Calculations on the ZnIn2SnAs4(101) surface (#121) (outermost layer half a plane of Zn, subsurface As) with r2SCAN+rVV10 yield a filled surface-state position with respect to the VB maximum of 0.17 eV and a tensile surface stress τ averaged over in-plane directions of 0.2 N/m.

With HSE06 hybrid DFT, we obtain for Si vacancy in BaSiN2 (Cmce) an E(4+/3+) - E_VBM of 0.59 eV, an E_CBM - E(4+/3+) of 3.54 eV, an E(1+/0) - E_VBM of 1.63 eV, an E_CBM - E(1+/0) of 2.49 eV, an E(0/3−) - E_VBM of 1.81 eV and an E_CBM - E(0/3−) of 2.31 eV.

Calculations on the (111) surface of MnPt2Cu (P4/mmm) (ending in MnPt2Cu over MnPt2Cu) with r2SCAN meta-GGA yield an electron work function of 4.97 eV.

With r2SCAN with HSE06 band edges, we obtain for fluorine substituting for selenium in Cu2CdSnSe2S2 (#42) (remark: further charges may be stable) an E(1+/1−) - E_VBM of 0.69 eV and an E_CBM - E(1+/1−) of 0.17 eV.

With r2SCAN meta-GGA, we obtain for the (20-1) surface of Sr9Cu2Zn4O14 (C2/m) (ending in half a plane of Sr over SrZn) an onset of empty surface states below the bulk CB edge of 0.63 eV and a tensile surface stress τ averaged over in-plane directions of 0.2 N/m.

Calculations on a silicon vacancy defect in Ba4MgSi2N6 (#70) (under the most favorable growth conditions for the defect) with r2SCAN with HSE06 band edges yield a defect formation energy with EF halfway between the VBM and CBM of 3.47 eV.

With r2SCAN+rVV10, we obtain for the (101) surface of Sr4As2O (I4/mmm) (ending in half a plane of SrO over Sr, from the bulk band edges) an electron affinity (EA) of 1.06 eV.

Calculations on a titanium vacancy defect in TiSi2O6 (#15) (under the most favorable growth conditions for the defect) with r2SCAN with HSE06 band edges (remark: further charges may be stable) yield a defect formation energy ΔHD,q (q = -4, EF = EV) of 19.67 eV.

Calculations on an oxygen vacancy defect in beta-gallia (#12) (4i position, fractional coordinates 0.16, 0, 0.61) with HSE06 hybrid DFT (remark: further charges may be stable) yield an E(2+/0) - E_VBM of 2.93 eV and an E_CBM - E(2+/0) of 1.28 eV.

With r2SCAN meta-GGA, we obtain for interstitial hydrogen next to carbon substituting for aluminum in α-aluminium oxide (#167) (remark: C_Al–H_i(-2) has rearranged away from the named sites; the host may rearrange around C_Al–H_i(-3)) an E(2−/3−) - E_VBM of 5.63 eV.

With r2SCAN meta-GGA, we obtain for the (110) surface of Mn3AuN (Pm-3m) (ending in half a plane of Mn over MnAuN) a tensile surface stress τ averaged over in-plane directions of 0.4 N/m.

Calculations on the (310) surface plane of Ga-1212 (Sr2YCu2GaO7) (outermost layer Cu, subsurface Ga and, on the other side, outermost layer Cu, subsurface SrO2) with r2SCAN meta-GGA yield a mean surface energy γ of 1.26 J/m² and a mean direction-averaged surface stress (tensile positive) of 0.2 N/m.

With HSE06 hybrid DFT, we obtain for fluorine substituting for oxygen next to fluorine substituting for oxygen in rutile (titania) (remark: sensitive to the host's soft mode) a metastable E(2+/1+) - E_VBM of 3.15 eV, a metastable E_CBM - E(2+/1+) of 0.24 eV, a metastable E(1+/0) - E_VBM of 3.11 eV and a metastable E_CBM - E(1+/0) of 0.28 eV.

With r2SCAN+rVV10 on a learned potential's paths, we obtain for Vac(Te) migration in Pt5RhTe12 (#12) (path: the easiest) an Em of 1.82 eV.

With r2SCAN meta-GGA, we obtain for oxygen substituting for nitrogen next to carbon substituting for nitrogen in zinc blende boron nitride a minimum energy found with respect to the nearest pair for charge 0 and defect–defect distance 3.61 Å of 0.27 eV.

Calculations on a silicon-on-nitrogen antisite next to oxygen substituting for nitrogen in β-silicon nitride (#176) with HSE06 hybrid DFT yield a total magnetic moment in charge state +2 of 0 μB, a total magnetic moment in charge state 0 of 0 μB, a total magnetic moment in charge state -1 of 1 μB and a total magnetic moment in charge state -2 of 0 μB.

With r2SCAN+rVV10, we obtain for the MnTe2S6(10-1) surface (#12) (outermost layer half a plane of S, subsurface half a plane of Te, half a plane of S, half a plane of Mn, half a plane of S, half a plane of Te, half a plane of S and S) a Δz of surface S (positive away from the slab center) of 0.00 Å.

Calculations on a random solid solution of Cu0.875Ag0.125AlS2 (#122) with r2SCAN meta-GGA yield an atomic volume of 18.7 A^3/atom.

With r2SCAN with HSE06 band edges, we obtain for tin substituting for bismuth in Bi2GeO5 (#36) an emission linewidth at 300 K for hole capture by the -1 charge state of 0.62 eV.

Calculations on a random solid solution of Nb0.25Y0.75B2 (#191) with r2SCAN meta-GGA yield an atomic volume of 11.2 A^3/atom.

Calculations on Va(Gd) migration in zircon-type gadolinium vanadate (ion charge: 3, path: the easiest) with r2SCAN on a learned potential's paths yield an Em of 2.45 eV.

Calculations on the C14H10Li2O6(001) surface (#14) (outermost layer H, subsurface H, H and O, from the bulk band edges) with HSE06 hybrid DFT yield an ionisation energy of 5.00 eV.

With r2SCAN meta-GGA, we obtain for the barium magnesium niobate(0001) surface (#164) (outermost layer half a plane of Mg, subsurface BaO3, from the bulk band edges) an electron affinity (EA) of 0.81 eV.

Calculations on interstitial Ti in TiGe2O6 (C2/c) with r2SCAN with HSE06 band edges (remark: further charges may be stable) yield an emission FWHM at 300 K for electron capture in charge state +4 of 0.60 eV.